vdW-DF-cx gives CoPtAg2Al4 (P4mm, #99) a DOS within ~0.2 eV of EF of 0.353 states/eV per atom, a spin polarisation in the vicinity of the Fermi level of -8.82 % and a maximum atom-resolved spin moment of 0.490 μB.